Q: What does RPBE//rev-vdW-DF2 give for AlF3* → AlF2* + F* on Ru(0001)?
A: The activation barrier from the adsorbed reactant is 1.01 eV and the energy of the transition state relative to the gas-phase reactant is 0.19 eV.

Task: estimate the B3LYP-D4/C-PCM result for the intermediate in the aqueous cleavage of the Si-Cl bond of Si(SiH3)3-Cl (a cluster model of silicon after a halogen's etch) by NH3 (3 further explicit waters, etchant at 1 mol/L, associative path; at this point: adduct).
Answer: Si-Cl distance (bond to the leaving group) 2.759 Å, Si-N distance (new bond) 1.941 Å and angle between the new bond and the bond to the leaving group 176 degrees

Q: What does HSE06 on r²SCAN geometries give for an O atom (bonded to 4 In; 3.52 Å from the defect) at an O vacancy holding one H (charge +1; as H on metal; the missing O was bonded to 3 In; nearest metals In at 2.0 Å, In at 2.1 Å, In at 2.2 Å, In at 3.7 Å and In at 3.7 Å) in amorphous indium gallium oxide with an atomic In:Ga ratio of 3:1 (remark: such values missed their lab check; a learned potential made the glass; the sign means little, as η is near 1)?
A: The quadrupole coupling C_Q of ¹⁷O is 2.67 MHz.

Task: estimate the r²SCAN+rVV10//rev-vdW-DF2 result for loss of one H atom from adsorbed CoH(PF3)4 to the surface, forming Co(PF3)4* and H*, on Si-terminated CoSi2(111) (remark: the same calculation in rev-vdW-DF2 missed its lab check).
Answer: activation barrier from the adsorbed reactant 0.97 eV and energy of the transition state relative to the gas-phase reactant 0.36 eV

Q: What does r²SCAN+rVV10//rev-vdW-DF2 give for surface decomposition of SiCl3* to SiCl2* + Cl* on the Si termination of tetragonal-phase WSi2(112) (remark: the same calculation in rev-vdW-DF2 missed its lab check)?
A: The activation barrier from the adsorbed reactant is 0.26 eV.

Task: estimate the PBEsol on HSE06 geometries result for interstitial titanium (Ti_i) in 4H-carborundum (4H polytype, charge 0, spin 1, about Cs symmetry, nucleus: Ti with 6 C at 2.13 to 2.36 Å and 6 Si at 2.20 to 2.46 Å, part of the defect and with the most spin) (remark: transition-metal guests' couplings missed their lab check; the ground state is unsure; the orbital term is left out, and may be large).
Answer: axial ⁴⁷Ti hyperfine coupling b (A∥ = a + 2b) -2.61 MHz

Task: estimate the transition-state theory on rev-vdW-DF2//r²SCAN+rVV10 result for the reaction O-H* + MoCl5 → O-MoCl4* + HCl at a full inhibitor layer of acetic acid (bound by AcOH + OH* → C2H3O2* + H2O; 3.4 per nm²) on amorphous SiO2 with 4.1 OH per nm² (1.45 nm² cell, gas at 10 Pa) (remark: not checked against measurements; one patch of a glass that a learned potential made; the slab has a lower form; with estimated vibrations).
Answer: log10 of the net rate per site in s⁻¹, ignoring competing reactions (250 °C) -14.7, log10 of the net rate per site in s⁻¹, ignoring competing reactions (400 °C) -11.5 and log10 of the net rate per site in s⁻¹, ignoring competing reactions (550 °C) -9.5

Q: What does LAK on r²SCAN geometries give for an O atom (bonded to 3 In; 3.96 Å from the defect) at an O vacancy holding one H (charge +1; as H on metal; the missing O was bonded to 3 In; nearest metals In at 1.6 Å, In at 2.2 Å, In at 2.4 Å, In at 3.1 Å and In at 3.8 Å) in In2O3 (amorphous) (remark: such values missed their lab check; a learned potential made the glass; includes a lasting rearrangement of the glass)?
A: The quadrupole coupling C_Q of ¹⁷O is 3.12 MHz.

Task: estimate the r²SCAN-D4//ωB97X-D3(BJ) result for the gas-phase dissociative electron attachment e⁻ + LuBr → Lu + Br⁻ (remark: not checked against measurements; includes a large, rough spin-orbit shift; an atom's spin-orbit lowering may be too small).
Answer: thermochemical threshold energy at 0 K 1.46 eV

Q: What does ωB97M-V//ωB97X-D3(BJ) give for gaseous RuOF4 (name: tetrafluorooxoruthenium) (remark: not checked against measurements; a ground state's spin is unsure)?
A: The adiabatic electron affinity is 4.51 eV.

Q: What does ωB97X-D3(BJ) give for the vapor-phase conversion of NbI5 and BH3 into NbHI4 and BH2I by exchange of ligands?
A: The Nb-I distance (reacting bond in the first reactant) is 2.60 Å, the Nb-I Mayer bond order (reacting bond in the first reactant) is 1.27, the Hirshfeld charge on the Nb in the first reactant is 0.46 e, the B-H distance (reacting bond in the second reactant) is 1.20 Å, the B-H Mayer bond order (reacting bond in the second reactant) is 0.98 and the Hirshfeld charge on the B in the second reactant is 0.18 e.

Task: estimate the HSE06 result for Ni on Hf's site in monoclinic HfO2 in P21/c (charge +1, spin 1/2, about C1 symmetry, nucleus: O with 1 Ni at 1.95 Å and 2 Hf at 2.37 to 2.40 Å, with the most spin) (remark: a lower, rearranged state exists; the ground state is unsure).
Answer: isotropic ¹⁷O hyperfine coupling a -58.1 MHz, axial ¹⁷O hyperfine coupling b (A∥ = a + 2b) -131 MHz, quadrupole coupling eQVzz/h of ¹⁷O -13.2 MHz, field-gradient asymmetry η 0.78, net spin on the atom (in its Voronoi cell) 0.921 electrons and net s spin on the atom (in its PAW sphere) 0.014 electrons

Task: estimate the r²SCAN + Boltzmann transport with electron-phonon scattering result for orthorhombic HfAu3 in Pmmn (axes a < c < b) (remark: this method missed its lab check on Hall coefficients for a constant mean free path; so anisotropic that a polycrystal's value can lie far from the mean).
Answer: ordinary weak-field Hall coefficient at 295 K (negative if electron-like) (field along a) -3.60 ×10⁻¹⁰ m³/C, ordinary weak-field Hall coefficient at 295 K (negative if electron-like) (field along b) -1.27 ×10⁻¹⁰ m³/C, ordinary weak-field Hall coefficient at 295 K (negative if electron-like) (field along c) -1.17 ×10⁻¹⁰ m³/C, ordinary weak-field Hall coefficient at 295 K (negative if electron-like) (averaged over directions) -2.01 ×10⁻¹⁰ m³/C and phonon-limited Hall mobility at 295 K (from the means over directions) 9.7 cm²/(V s)

Task: estimate the CCSD(T)//ωB97X-D3(BJ) result for the gas-phase dissociation WCpH2 → WCpH + H (remark: not checked against measurements; a ground state's spin is unsure).
Answer: bond dissociation energy at 0 K 2.96 eV

Task: estimate the LAK on r²SCAN geometries result for an O atom (bonded to 1 In and 2 Ga; 2.88 Å from the defect) at interstitial H (charge +1; as a hydroxyl; nearest metals Ga at 2.4 Å, Ga at 2.4 Å, In at 2.9 Å, In at 3.1 Å and Ga at 3.1 Å) in a-In–Ga–Zn–O with cation ratio In:Ga:Zn = 2:2:1 (remark: such values missed their lab check; a learned potential made the glass).
Answer: quadrupole coupling C_Q of ¹⁷O 5.87 MHz

Task: estimate the transition-state theory on optB88-vdW//r²SCAN+rVV10 result for tricarbonyl(trimethylenemethane)ruthenium adsorbed on a full inhibitor layer of acetic acid (bound by AcOH + OH* → C2H3O2* + H2O; 5.4 per nm²) on amorphous Al2O3 with 7.2 OH per nm² (1.11 nm² cell) (remark: not checked against measurements; one patch of a glass that a learned potential made; the reference layer relaxed to a lower form; the slab has a lower form; with estimated vibrations).
Answer: log10 of the rate constant of molecular desorption in s⁻¹ (150 °C) 10.6, log10 of the rate constant of molecular desorption in s⁻¹ (250 °C) 11.9 and log10 of the rate constant of molecular desorption in s⁻¹ (350 °C) 12.8